Simulation summary

PBEsol on r2SCAN geometries run on monolayer of WS2, one impact of a neutral 25 eV Ar atom, incident along the normal, aimed at a point 0.1 Å from the highest atom, which is S, on a line that passes 0.10 Å from S at the top and 1.73 Å from W 1.6 Å below the top, slab at 0 K, at the moment of the greatest force on the projectile (remark: not checked against measurements; one trajectory, not a mean) finished: potential energy referenced to the undisturbed surface and a distant projectile = 11.97 eV
PBEsol on r2SCAN geometries run on PtAl2 (Fm-3m, no. 225), Mg incorporated on the Al sublattice (MgAl), rich limits set by the pure elements or spontaneous vacancies, ignoring other compounds (remark: not checked against measurements) finished: heat of solution of bulk magnesium at the Pt-rich limit = -0.76 eV, heat of solution of bulk magnesium at the Al-rich limit = 0.54 eV